an unsupported 6-cation-layer ZrO2 (-111) slab cleaved from the monoclinic P21/c phase (H2O coverage of 2 per face, 2 Al in place of Zr and 1 missing O per 44 Å² cell, dopants in the second cation plane from the surface) was studied in r2SCAN on r2SCAN+rVV10 geometries (remark: not checked against measurements), where its Al solution energy referenced to α-Al2O3 and m-ZrO2 equals 1.081 eV per Al.